First-principles data

## MgO (Fm-3m), B on O's site, neutral, 3 unpaired electrons, 1e20 defects/cm³
r2SCAN + T-matrix and Boltzmann transport results
remark: this method missed its lab check; leaves out scattering by the defect's spin or reorientation
mean phonon scattering rate at 2 THz due solely to defect-induced IFC changes: 0.070 ns⁻¹
mean phonon scattering rate at 3 THz due solely to defect-induced IFC changes: 0.44 ns⁻¹
mean phonon scattering rate at 4 THz due solely to defect-induced IFC changes: 1.8 ns⁻¹
mean phonon scattering rate at 6 THz due solely to defect-induced IFC changes: 18 ns⁻¹
mean phonon scattering rate at 8 THz due solely to defect-induced IFC changes: 140 ns⁻¹
mean phonon scattering rate at 12 THz due solely to defect-induced IFC changes: 140 ns⁻¹